First-principles data

formula, space group, system, theory, remark, result
cubic Mn4 Rh1 Ta1, F-43m, "substitutional Ni on the Rh site, 1 in 4", r²SCAN, "doubtful: the average over energy may be far from the value at the Fermi level itself, and can even change the other way", density of states within about 0.4 eV of the Fermi level 1.192 states/eV per atom
tetragonal C4 Hf5 N1, I4/m, "(001) surface, 9.2 Å film", GGA-PBEsol, -, work function 3.61 eV
triclinic ordered Y3GeSe1.5S0.5, P-1, "neutral S on the Ge site, 36-atom cell, from the pure elements", GGA-PBEsol, -, formation energy -2.24 eV
tetragonal C1 N2 Nb1 Zr2, I4/mmm, "(001) surface, 13.7 Å film", r²SCAN+rVV10, -, work function 2.39 eV
ordered W0.4Mo0.6S1.8Se0.2, -, "substitutional N on the S site (site 8 of 9) in a sheet, 11.1% N", GGA-PBEsol, doubtful, work function 5.72 eV
wurtzite-stannite Cu2HgSiS4, -, "substitutional Au on the Si site, 1 in 4", GGA-PBEsol, -, substitution energy 3.13 eV
TaFeB4, P6/mmm, "(11-20) surface, 6.2 Å film", GGA-PBEsol, -, surface energy 2.90 J/m2
TaO, Pm-3m, "(110) surface, 6.9 Å film", HISS, doubtful: it includes the strain energy of another functional's geometry, surface energy 3.16 J/m2
YZrSe3, P21/m, -, r²SCAN+SOC, -, volume 24.3 Å³/atom
trigonal Ga1 Ir3 Sc2, P-3m1, "(10-10) surface, 3.8 Å film", GGA-PBEsol, -, surface energy 2.20 J/m2
LaCuCdAs2, P3m1, "Zn substituting for Cu, 1 in 6", r²SCAN, -, lattice constant a 4.283 Å; lattice constant c 7.354 Å; mean distance from the doped site to its 3 nearest neighbours 2.600 Å; change in volume per atom 0.464 %
rhombohedral Mo6 V1, R-3m, -, SevenNet-l3i5 (machine-learned potential), -, bulk modulus 257 GPa
tetragonal Al2 La1 Pd1 Pt1, P4/nmm, -, HSE12s, -, density of states within about 0.2 eV of the Fermi level 0.592 states/eV per atom
monoclinic Nb1 Pt7, C2/m, "neutral missing Pt atom (next to 1 Nb and 11 Pt), 32-atom cell, Pt-rich", HSE, doubtful: it includes the strain energy of another functional's geometry, formation energy 1.99 eV
orthorhombic ordered CsZn3.5Cd0.5PAs2, Fmm2, -, N12, -, density of states within about 0.4 eV of the Fermi level 0.100 states/eV per atom; energy of mixing from CsZn4PAs2 and CsCd4PAs2 in the P4/mmm structure 12.22 meV/atom
rhombohedral Bi2 Mn1 O6 Zn1, R3, "substitutional Hg on the Zn site, 1 in 4", HSE, -, calculated widest gap near the Fermi level 1.948 eV; calculated gap between filled and empty levels 1.948 eV; net spin moment of the cell 12 μB; largest spin moment on one atom 2.730 μB